Q: What does r²SCAN+rVV10 give for an O atom (bonded to Mo; one of 2 alike) of intact adsorbed MoO2Cl2 on AlN(10-10), with one F on each top Al and one H on each top N (coverage 1.08 per nm²)?
A: The bond length O-Mo is 1.67 Å and the height above the adsorbate-free surface's top heavy atom is 3.0 Å.